Computed values

| Crystal | Space group | Functional | Formation energy [eV/atom] |
|---|---|---|---|
| yttrium indium gallium phosphide Y6In2GaP3 | C2/m | PET-OMat-S (machine-learned potential) | -1.0 |
| VMn2 intermetallic | I4/mmm | MACE-MPA-0 (machine-learned potential) | -0.2 |
| zinc titanium tin oxide Zn2TiSnO6 | R3 | SevenNet-l3i5+D3(BJ) (machine-learned potential) | -2.0 |
| lutetium copper selenide LuCuSe2 | C2/m | PBEsol | -1.2 |